Simulation summary

| Compound | Case | Theory | Remark | Fermi level above EV at which the stable charge state changes between +2 and +1, for a hydrostatic volume change of -1.5% [eV] | Fermi level above EV at which the stable charge state changes between +2 and +1, for a hydrostatic volume change of +1.5% [eV] | (+2/+1) charge transition level above the VBM at -2% biaxial strain in the (001) plane [eV] | (+2/+1) charge transition level above the VBM at +2% biaxial strain in the (001) plane [eV] | Defect level E(+2/+1) − Ev in the most stable orientation, uniaxially stressed along [100] to -1% strain [eV] | Defect level E(+2/+1) − Ev in the most stable orientation, uniaxially stressed along [100] to +1% strain [eV] |
|---|---|---|---|---|---|---|---|---|---|
| 4H-SiC | Ti replacing Si complexed with S replacing C, in its lowest form at each charge | hybrid DFT (HSE06) | not checked against measurements | 1.945 | 1.884 | 1.867 | 1.771 | 1.842 | 1.858 |